compound & space group & system & theory & remark & result & lab value \\
\hline
AlNbO3 & Pca21 & - & r²SCAN, at 300 K with vibrations & - & r2SCAN volume at 300 K including vibrational effects 11.01 Å³/atom & - \\
In$_{2}$TeO$_{6}$ & P4$_{2}$/mnm & carriers: electrons, level: amset-hse06, length: 40, thickness: 5, oxide: 1.5, gates: 1, supply: 1, off: -10 & HSE06 & - & n-FET subthreshold swing 63 mV per decade; NMOS DIBL 18 mV/V; longitudinal electron mobility μ$_{n}$ in the channel 222 cm² V⁻¹ s⁻¹; POP scattering rate for electrons in the channel 35.3 per ps & - \\
Ag$_{6}$O$_{8}$(SO$_{4}$) & F$\bar{4}$3m & - & HSE06 & - & computed band-gap energy 0.97 eV & - \\
Sm$_{6}$TaO$_{12}$ & R$\bar{3}$ & - & derived from Berry phases for the Born charges (r²SCAN) & - & maximum principal value of the tantalum Born effective charge tensor 7.24 e & - \\
ZnSc7N8 & Fm-3m & - & r²SCAN & the magnetic order is undecided & highest magnetic moment on any atom 0.12 μ_B; magnetisation μ$_{0M}$ 0.05 T; magnitude of the spin polarization at the Fermi level 56 % & - \\
KCuAlO$_{3}$ & Pmma & - & r²SCAN+U & - & volume per atom 14.1 Å³/atom & - \\
Ca$_{3}$MgB$_{8}$O$_{16}$ & P2$_{1}$ & - & GW (G0W0 from r²SCAN) & - & computed band-gap energy 9.17 eV & - \\
MgHf$_{3}$CN$_{3}$ & Pm$\bar{3}$m & - & r²SCAN & - & smallest eigenvalue of the plasma frequency tensor 4.88 eV; principal plasma energy ratio ħω_p,mid/ħω_p,max 1; α$_{sol}$ (flat surface) 56 %; visible light transmittance of a film 10 nm thick 75 %; plasmonic quality factor −ε$_{1}$/ε$_{2}$ at 633 nm 0.00; reflectivity R(λ = 633 nm) 19 % & - \\
BiScO$_{3}$ & R3c & - & r²SCAN & - & modulus of rigidity 42 GPa; tensile modulus 109 GPa & - \\
La2CdPdO6 & P21/c & - & r²SCAN & - & lattice thermal conductivity along the a axis at 300 K from the Boltzmann transport equation with r2SCAN 2.94 W/m·K; component of the lattice thermal conductivity tensor along b at 300 K (DFT-r2SCAN, BTE) 3.01 W/m·K; c-axis κ$_{lat}$ at 300 K from first-principles Boltzmann transport (r²SCAN) 3.14 W/m·K; phonon mean free path at which the normalized cumulative κ$_{L}$ reaches 0.5 (BTE with r2SCAN, T = 300 K) 24.6 nm; isotopically pure average lattice thermal conductivity at 300 K (r2SCAN, BTE) 3.03 W/m·K; r2SCAN BTE 4ph share of heat-carrying phonon scattering at T = 300 K 10.4 % & - \\
In$_{2}$TiO$_{5}$ & Pnma & - & r²SCANh & - & static dielectric constant 21.9 & - \\
(As$_{2}$F$_{2}$)(AsCl$_{3}$)$_{6}$ & P$\bar{1}$ & - & rev-vdW-DF2 & - & magnetic moment 0.00 μ_B/atom & - \\
Nb$_{3}$Bi$_{2}$(0001) & R$\bar{3}$m & - & r²SCAN & - & surface energy σ 0.51 J m⁻² & - \\
Tb$_{12}$P$_{3}$Se$_{10}$ & R3 & - & r²SCAN & - & formation energy per atom -2.12 eV atom⁻¹ & - \\
MgSn2O5 & Cmcm & - & HSE06 & - & computed band-gap energy 3.67 eV & - \\
La$_{2}$Ti$_{2}$SiO$_{9}$ & C2/m & - & an independent-particle absorption spectrum (r²SCAN, shifted to HSE06's gap) & - & computed optical absorption edge minus bandgap 0.25 eV; optical anisotropy Δn (589 nm) 0.109; optical constant n at 589 nm 2.11 & - \\
Rb$_{2}$InAlSn$_{4}$(10$\bar{1}$) & P2$_{1}$ & - & r²SCAN & - & surface energy σ 0.37 J m⁻² & - \\
CsGa$_{2}$SbTe$_{2}$ & P$\bar{4}$m2 & - & r²SCAN+rVV10 & - & compression modulus 33 GPa & - \\
PbMnO3 & P63mc & double counting: following, bands: pbesol, kelvin: 600, wavelength: 633 & PBEsol+DMFT at 600 K with no U on the anions & - & PM-state gap in the DMFT optical-response calculation 1.2 eV; DMFT reflectance at 633 nm 31 %; DMFT absorption coefficient at 633 nm 9.8 per μm; E(α = 5 μm⁻¹) in DMFT (insulator) 1.6 eV; α$_{sol}$ (200 nm insulator film, DMFT) 57 % & - \\
LiCu$_{3}$Bi$_{8}$Te$_{2}$ & R$\bar{3}$m & - & r²SCAN+rVV10 & - & volume per atom 28.8 Å³/atom & - \\
Si$_{19}$As$_{4}$(0001) & P3m1 & - & r²SCAN & may be polar & surface energy σ 1.34 J m⁻² & - \\
Lu$_{2}$IBr$_{5}$ & P4$_{3}$22 & - & r²SCAN & - & magnetic moment 0.00 μ_B/atom & - \\
CuAlO$_{2}$ & R$\bar{3}$m & temperature: 300 & Boltzmann equation in PET-MAD, on a structure that the potential relaxed and DFT didn't & - & mean lattice thermal conductivity κ$_{L}$ at 300 K (BTE, machine learning potential) 61.43 W/m·K; lattice thermal conductivity along the most conductive direction at 300 K from the Boltzmann transport equation with a machine-learned potential 81.02 W/m·K; lattice thermal conductivity along the least conductive direction at 300 K (BTE, machine-learned potential) 51.64 W/m·K; ratio of maximum to minimum directional lattice thermal conductivity at 300 K from the Boltzmann transport equation with a machine learning interatomic potential 1.57; κ$_{L}$,avg (300 K, isotopically pure, BTE, MLIP) 62.72 W/m·K; average fractional linewidth Γ/ω at T = 300 K from the phonon BTE with an ML potential 1.02 % & thermal conductivity = 3.5 W/(m K) (delafossite, 298 K) \\
Na$_{2}$TiCl$_{6}$ & P$\bar{3}$m1 & - & r²SCAN+U+rVV10 & - & computed smallest direct gap 2.52 eV & - \\